the reaction Ru(acac)2(CO)2* → Ru(acac)2(CO)* + CO* on Ru(0001) precovered with 15.7 Zn per nm², 1.59 nm² cell, acac: acetylacetonate by harmonic transition-state theory on r2SCAN+rVV10//rev-vdW-DF2 (remark: the same calculation in rev-vdW-DF2 missed its lab check on clean surfaces' barriers; may be too fast, as any rise to the separated fragments isn't counted) => log10 of the forward rate constant in s⁻¹ (200 °C) -2.9, log10 of the forward rate constant in s⁻¹ (300 °C) -0.3, log10 of the forward rate constant in s⁻¹ (400 °C) 1.6, log10 of the reaction probability per collision from the gas (300 °C) -13.4